| Crystal | Space group | Theory | Remark | Heat of formation [eV atom⁻¹] |
|---|---|---|---|---|
| MnNiInSn | F4̄3m, no. 216 | PBE | - | 0.34 |
| Ti₂CoNi₃Si₆ | Amm2, no. 38 | MACE-MPA-0 (machine-learned potential) | doubtful: it relaxed to a cell whose proportions differ from the given one's by over 8% | -0.47 |
| Sr2HfNbO6 | P4/mmm | r2SCAN | doubtful: it includes the strain energy of another functional's geometry | -3.35 |
| Hf3ZrN2 | Amm2 | MACE-MPA-0 (machine-learned potential) | - | -1.29 |